Computed values

MoAs2 (space group Cmc21), (110) surface, 9.3 Å film; MS1; work function 4.8 eV
Cs₂PdHgBr₆ (space group No. 139); PBE0; computed largest E_g near the Fermi energy 3.260 eV; computed E_gap (HOMO-LUMO) 3.260 eV
(001) TiPd₄ surface (space group No. 87), 3.8 Å film; DFT-PBEsol; computed band gap 0.0 eV
CaGaBSnO₆ (space group No. 146); DFT (r2SCAN); ρ 4.631 g/cc; average nearest-neighbor distance 1.695 angstrom; a 5.108 angstrom; lattice constant c 15.96 angstrom; average distance from B to its 3 nearest neighbors 1.401 angstrom; average distance from Ga to its 3 nearest neighbors 1.754 angstrom
V4CrMn3 (space group P4/mmm), W substituting for Cr, 1 in 4; DFT-PBEsol (remark: doubtful: the average over energy may be far from the value at the Fermi level itself, and can even change the other way); average DOS within approximately ±0.4 eV of the Fermi level 0.586 states/eV per atom
(101̄0) CaPd₄Ga₂Al surface (space group No. 166), 3.7 Å film; r2SCAN+D3(BJ); work function 3.4 eV
Cd₄Zn₂S₅Te (space group No. 156), neutral antisite Cd on the Zn sublattice (next to 4 S), 36-atom cell, from the pure elements; PBEsol+D3 (remark: doubtful: it includes the strain energy of another functional's geometry); formation energy -0.2 eV
(0001) TaMo₆ surface (space group No. 166), 6.4 Å film; DFT-PBEsol; average DOS within approximately ±0.2 eV of the Fermi level 0.964 states/eV per atom
Rb₂PdH₄ (space group No. 139); hybrid DFT (HSE06); formation energy from the elements -0.4 eV per atom
Cu₄Zn₈Sn (space group No. 12); DFT (r2SCAN); a 9.987 angstrom; lattice parameter b 8.646 angstrom; lattice constant c 4.998 angstrom
BaSr₂PbO₅ (space group No. 111); MS1; volume per atom 20 A^3/atom
Pb₂CdSe₃ (space group No. 164), neutral antisite Pb on the Cd sublattice, 24-atom cell, from the pure elements; DFT-PBEsol; formation energy 0.0 eV